According to PBEsol on r2SCAN geometries, one impact of a neutral 50 eV Ar atom on H-terminated Si(111) with 7.8 H per nm² replaced by F (incident along the normal, on a line that passes 1.72 Å from F 1.6 Å above the top and 1.72 Å from Si at the top, slab at 0 K) (remark: not checked against measurements; the slab is thin for this impact; one trajectory, not a mean) has a lasting energy change (of the relaxed slab holding the Ar and whatever left it, at rest, over the untouched slab and the free projectile) of 14.43 eV.